Computed values

[DFT (r2SCAN)] Mg4Zn3O7 in I4/mmm: smallest principal value of the conduction-band effective mass tensor = 0.29 m_e, effective electron mass m_n* in the direction of largest mass = 0.33 m_e, CB to CB+1 separation ΔE at the CBM k-point = 1.52 eV, minimum interband spacing to the next-higher band over near-edge electron states = 1.14 eV, splitting between the spin-up and spin-down conduction band minima = 0.00 eV, effective hole mass m_h* along the direction of smallest mass = 0.72 m_e
[DFT (r2SCAN)] Sr16Ti6IrNbO32 in P-1: smallest principal value of the conduction-band effective mass tensor = 0.69 m_e, conduction-band density of states effective mass = 2.88 m_e, CB to CB+1 separation ΔE at the CBM k-point = 0.74 eV, minimum interband spacing to the next-higher band over near-edge electron states = 0.39 eV, splitting between the spin-up and spin-down conduction band minima = 0.00 eV, effective hole mass m_h* along the direction of smallest mass = 3.52 m_e
[DFT (r2SCAN)] Ag15CuTa15NbO48 in P1: smallest principal value of the conduction-band effective mass tensor = 0.40 m_e, effective electron mass m_n* in the direction of largest mass = 1.17 m_e, CB to CB+1 separation ΔE at the CBM k-point = 0.03 eV, minimum interband spacing to the next-higher band over near-edge electron states = 0.01 eV, splitting between the spin-up and spin-down conduction band minima = 0.00 eV, separation ΔE between the top valence band and the next lower band at the hole band edge = 0.49 eV
[DFT (r2SCAN)] KY2AgO4 in P-3m1: smallest principal value of the conduction-band effective mass tensor = 0.96 m_e, effective electron mass m_n* in the direction of largest mass = 1.50 m_e, CB to CB+1 separation ΔE at the CBM k-point = 1.68 eV, minimum interband spacing to the next-higher band over near-edge electron states = 1.25 eV, splitting between the spin-up and spin-down conduction band minima = 0.00 eV, effective hole mass m_h* along the direction of smallest mass = 2.25 m_e
[DFT (r2SCAN)] InAl2As3 in Cmc21: smallest principal value of the conduction-band effective mass tensor = 0.18 m_e, effective electron mass m_n* in the direction of largest mass = 0.20 m_e, CB to CB+1 separation ΔE at the CBM k-point = 0.05 eV, minimum interband spacing to the next-higher band over near-edge electron states = 0.01 eV, splitting between the spin-up and spin-down conduction band minima = 0.00 eV, effective hole mass m_h* along the direction of smallest mass = 0.65 m_e
[DFT (r2SCAN)] Cs3RbTlAl3S8 in C2: smallest principal value of the conduction-band effective mass tensor = 0.76 m_e, effective electron mass m_n* in the direction of largest mass = 2.75 m_e, CB to CB+1 separation ΔE at the CBM k-point = 1.88 eV, minimum interband spacing to the next-higher band over near-edge electron states = 1.86 eV, splitting between the spin-up and spin-down conduction band minima = 0.00 eV, effective hole mass m_h* along the direction of smallest mass = 2.48 m_e
[a calculation of effective masses (r²SCAN on HSE06's structure, without spin-orbit coupling)] Ba4Sn3O10 in I4/mmm: smallest principal value of the conduction-band effective mass tensor = 0.29 m_e, effective electron mass m_n* in the direction of largest mass = 0.76 m_e, conduction-band density of states effective mass = 0.37 m_e, CB to CB+1 separation ΔE at the CBM k-point = 1.57 eV, minimum interband spacing to the next-higher band over near-edge electron states = 1.27 eV, splitting between the spin-up and spin-down conduction band minima = 0.00 eV
[DFT (r2SCAN)] SrMg2As2 in P-3m1: smallest principal value of the conduction-band effective mass tensor = 0.28 m_e, effective electron mass m_n* in the direction of largest mass = 1.88 m_e, CB to CB+1 separation ΔE at the CBM k-point = 2.21 eV, minimum interband spacing to the next-higher band over near-edge electron states = 1.34 eV, splitting between the spin-up and spin-down conduction band minima = 0.00 eV, effective hole mass m_h* along the direction of smallest mass = 0.61 m_e
[DFT (r2SCAN)] CaMg2AsP in P2/c: smallest principal value of the conduction-band effective mass tensor = 0.30 m_e, effective electron mass m_n* in the direction of largest mass = 2.22 m_e, CB to CB+1 separation ΔE at the CBM k-point = 1.00 eV, minimum interband spacing to the next-higher band over near-edge electron states = 0.00 eV, splitting between the spin-up and spin-down conduction band minima = 0.00 eV, effective hole mass m_h* along the direction of smallest mass = 0.22 m_e
[DFT (r2SCAN)] Ag16Hg7PdGe8S32 in P1: smallest principal value of the conduction-band effective mass tensor = 2.33 m_e, CB to CB+1 separation ΔE at the CBM k-point = 1.70 eV, minimum interband spacing to the next-higher band over near-edge electron states = 0.51 eV, splitting between the spin-up and spin-down conduction band minima = 0.00 eV, effective hole mass m_h* along the direction of smallest mass = 2.88 m_e, hole effective mass in the heaviest direction = 8.24 m_e
[DFT (r2SCAN)] TiO2 in Pbcn: smallest principal value of the conduction-band effective mass tensor = 1.10 m_e, effective electron mass m_n* in the direction of largest mass = 16.12 m_e, CB to CB+1 separation ΔE at the CBM k-point = 0.02 eV, minimum interband spacing to the next-higher band over near-edge electron states = 0.00 eV, splitting between the spin-up and spin-down conduction band minima = 0.00 eV, effective hole mass m_h* along the direction of smallest mass = 2.06 m_e; vs expt.: TiO2 (anatase, I41/amd): electron mass 1 m_e (approximate), hole mass 0.8 m_e
[r²SCAN+rVV10] Be3TeSe2 in Cmc21: smallest principal value of the conduction-band effective mass tensor = 0.32 m_e, effective electron mass m_n* in the direction of largest mass = 0.54 m_e, CB to CB+1 separation ΔE at the CBM k-point = 0.02 eV, minimum interband spacing to the next-higher band over near-edge electron states = 0.01 eV, splitting between the spin-up and spin-down conduction band minima = 0.00 eV, effective hole mass m_h* along the direction of smallest mass = 0.51 m_e
[r²SCAN+rVV10] Mg2ZnBeTe4 in Pc: smallest principal value of the conduction-band effective mass tensor = 0.52 m_e, effective electron mass m_n* in the direction of largest mass = 0.64 m_e, CB to CB+1 separation ΔE at the CBM k-point = 0.06 eV, minimum interband spacing to the next-higher band over near-edge electron states = 0.00 eV, splitting between the spin-up and spin-down conduction band minima = 0.00 eV, effective hole mass m_h* along the direction of smallest mass = 0.90 m_e